At the DFT (r2SCAN) level, SnCoMn(021) in Cmcm shows a work function of 3.94 eV.

According to DFT (r2SCAN), Cu3Ni5Mn2Gd2(110) in Cmcm has a surface energy of 1.82 J/m².

At the DFT (r2SCAN) level, Cr6HfGe5As in Pm shows a largest atomic moment of 2.57 μB, a magnetisation of 0.00 T, a size of the spin polarisation at Fermi level of 0.00 % and a lead of parallel spins over the best other order of -148 meV per magnetic atom.

According to r2SCAN+U, CuGaTiO4 in C2/m (no spin) has a calculated least direct gap of 2.15 eV.

At the r2SCAN+DMFT at 600 K with J = 1.1 eV and a fixed double counting level, Co3MnTi2Sb3 in Imm2 (j: 1.1, double counting: fixed, bands: r2scan, kelvin: 600) shows a resistivity's change with a tenth of the assumed scattering rate of 12 %, a paramagnet's power factor at 600 K by DMFT of 3.3 μW/(cm K²) and a paramagnet's electronic thermal conductivity at 600 K by DMFT of 2.0 W/(m K).

According to DFT (r2SCAN), TaHfN2 in Pbcm has a formation energy of -1.54 eV per atom.

At the DFT (r2SCAN) level, Co4CsAs4 in Cmmm shows a formation energy of -0.27 eV per atom.

According to DFT (r2SCAN), Gd2Ba6Te3O18 in P-3 has a bulk modulus of 98 GPa.